Task: estimate the optPBE-vdW result for CeBiO2Te [P21/m].
Answer: cell volume per atom 23 Å^3/atom